Th diffusion in fcc Ir (bulk)
functional: RPBE
remark: the same calculation in r2SCAN missed its lab check
ΔE_sub of Th relative to the most stable Th state there: 0.00 eV
energy of the Th_Ir–V_Ir pair relative to the most stable Th state there: 0.51 eV

lateral Th diffusion within the coincidence-lattice interface of Ir(111) on Ti-terminated TiN(111), periodic interface cell with 16:13 surface cells, 13.9° between the lattices, TiN strain 0.8% × 0.8%
functional: DFT-PBEsol
remark: the same calculation in r2SCAN missed its lab check; an idealized interface
ΔE_sub of Th relative to the most stable Th state there: 0.00 eV
energy of the Th_Ir–V_Ir pair relative to the most stable Th state there: 0.32 eV